Computed values

rev-vdW-DF2 predicts that adsorbed NH on NiAl(110) (mixed Al/Ni termination, Al(CH$_{3}$) precoverage 7.5 nm⁻²) (slab cell with a surface area of 0.94 nm²) (remark: this method missed its lab check on clean surfaces; an adsorbed state may be short-lived) has a formation energy (reference species: NH$_{3}$(g), H$_{2}$(g)) of 0.30 eV and a change in adsorption energy relative to the clean surface (positive = weaker binding) of 0.61 eV.

HSE predicts that substitutional gallium (Ga_Hf) near the interface in an amorphous HfO$_{2}$-on-In$_{3}$GaZn$_{2}$O$_{8}$ stack, both layers amorphous (1.2 Å into the amorphous HfO2 from interface 2, at a site bonded to 6 O, Fermi level at the VBM of amorphous In3GaZn2O8, against α-Ga and hcp Hf) (remark: one site in one model; a hybrid's energy for a metal is a doubtful reference; not checked against measurements) has a formation energy of the +1 charge state of 4.92 eV, a formation energy of the 0 charge state of 7.05 eV and a formation energy of the -1 charge state of 8.31 eV.

r2SCAN+rVV10//rev-vdW-DF2 predicts that SiCl$_{3}$ on Si-terminated PtSi(011) (cell axes b < a < c) pre-covered with 10.1 Pt/nm² (slab cell with a surface area of 1.58 nm²) (remark: the same calculation in rev-vdW-DF2 missed its lab check on clean surfaces; an adsorbed state may be short-lived) has a formation energy relative to HCl(g), SiH$_{4}$(g) and H$_{2}$(g) of -5.01 eV and a change in adsorption energy relative to the clean surface (positive = weaker binding) of -1.25 eV.

HISS gives V_O defect in the interface region of Al$_{2}$SiO$_{5}$ on GaN(0001) (3.0 Å into the amorphous Al2SiO5 from interface 1, the Ga face, (0001), of GaN against Al2SiO5, at a site bonded to 1 Al + 1 Si, Fermi level at the VBM of GaN, against O2 molecules) (remark: one site in one model; not checked against measurements) a formation energy of the +1 charge state of 4.16 eV and a formation energy of the 0 charge state of 6.02 eV.

optB88-vdW//rev-vdW-DF2 predicts that SiH$_{2}$I adsorbed on the Si-terminated NbSi$_{2}$(10$\bar{1}$2) surface precovered with 13.7 Si atoms/nm² (slab cell with a surface area of 1.53 nm²) (remark: the same calculation in rev-vdW-DF2 missed its lab check on clean surfaces; the layer has a lower arrangement that the search missed) has a formation energy relative to SiH$_{4}$(g), HI(g) and H$_{2}$(g) of -1.70 eV.

r²SCAN predicts that interstitial H near the interface of Al2O3 on Ge(001) (0.3 Å into the Ge from interface 2, the lower (001) face of Ge against Al2O3, bonded to 1 O at charge +1, bonded to 1 O at charge -1, Fermi level at the VBM of Ge, against H2 molecules) (remark: one site in one model; its rebonding leaves an atom further out short of a bond; not checked against measurements) has a formation energy of the 0 charge state of 1.60 eV.

HSE predicts that an O vacancy near the interface of SiO2 on Ge(001) (1.7 Å into the amorphous SiO2 from interface 2, at a site bonded to 2 Si, Fermi level at the VBM of Ge, against O2 molecules) (remark: one site in one model; not checked against measurements) has a formation energy of the 0 charge state of 5.52 eV.

rev-vdW-DF2 gives adsorbed Ti(C$_{6}$H$_{6}$) on Si/Ti-terminated Ti$_{5}$Si$_{3}$(0001) (remark: this method missed its lab check; the program warned about an electronic state) an energy of formation from Ti(s), CH$_{4}$(g) and H$_{2}$(g) of 4.05 eV.

HISS gives one C atom replacing Si in the vicinity of the SiO$_{2}$/4H-SiC(11$\bar{2}$0) interface (0.6 Å into the amorphous SiO2 from interface 2, at a site bonded to 1 C + 3 O, Fermi level at the VBM of 4H-SiC, against graphite and Si) (remark: one site in one model; involves a charge that breaks a bond of the interface's own; its depth differs with its charge; not checked against measurements) a formation energy of the -2 charge state of 11.87 eV.

r2SCAN+rVV10//rev-vdW-DF2 predicts that NH$_{2}$(ads) on Rh(100) (remark: the same calculation in rev-vdW-DF2 missed its lab check) has a formation energy (reference species: NH$_{3}$(g), H$_{2}$(g)) of -0.93 eV.

r²SCAN gives N$_{2}$ as a molecular interstitial in an amorphous oxide with cation composition In:Zn = 1:3 (located by a void, where at net charge 0 it sits as N$_{2}$ in molecular form, one N free of metal bonds and the other forming a 2.27 Å Zn–N bond, electron chemical potential at the CBM, referred to gaseous N$_{2}$) (remark: a learned potential made the glass; not checked against measurements; without dispersion; one site in one model) an energy required to form the defect in charge state 0 of 1.08 eV.

optB88-vdW//rev-vdW-DF2 predicts that CH2 adsorbed on Ru/Si-terminated CsCl-type RuSi(110) precovered with 8.2 CH3 per nm² (slab cell with a surface area of 0.97 nm²) (remark: the same calculation in rev-vdW-DF2 missed its lab check on clean surfaces; the surface itself rearranges) has a formation energy (reference species: CH$_{4}$(g), H$_{2}$(g)) of 1.63 eV and a change in adsorption energy relative to the clean surface (positive = weaker binding) of 0.32 eV.

r²SCAN predicts that amorphous indium gallium zinc oxide (In:Ga:Zn = 2:1:2 in atomic ratio) with interstitial oxygen (at a site where it rests at charge 0 as a peroxide ion, with O bonded to Zn at 1.99 Å, Zn at 2.05 Å, and O bonded to Ga at 2.10 Å, In at 2.24 Å, Zn at 2.25 Å, Fermi level at the conduction band minimum, against ½O2) (remark: a learned potential made the glass; not checked against measurements, and a related check on crystals missed; one site in one model) has an energy required to form the defect in charge state -2 of -0.67 eV.

rev-vdW-DF2 gives [Al(CH$_{3}$CH(CH$_{2}$)CH$_{3}$)3F] adsorbed on the RuAl(110) slab with both Al and Ru in its terminating layer (remark: this method missed its lab check) a formation energy relative to Al(s), CH$_{4}$(g), HF(g) and H$_{2}$(g) of 4.51 eV.

optB88-vdW//rev-vdW-DF2 gives adsorbed Hf(NH$_{3}$)Br$_{2}$ on Hf/N-terminated HfN(100) (remark: the same calculation in rev-vdW-DF2 missed its lab check) a formation energy relative to Hf(s), HBr(g), NH$_{3}$(g) and H$_{2}$(g) of -5.59 eV.

r2SCAN+rVV10//rev-vdW-DF2 predicts that adsorbed SiH$_{3}$ on CoSi(100) (mixed Co/Si termination, PF$_{3}$ precoverage 4.3 nm⁻²) (slab cell with a surface area of 1.17 nm²) (remark: the same calculation in rev-vdW-DF2 missed its lab check on clean surfaces; the slab's lower magnetic state isn't used) has a formation energy (reference species: SiH$_{4}$(g), H$_{2}$(g)) of -1.17 eV and a change in adsorption energy relative to the clean surface (positive = weaker binding) of 0.28 eV.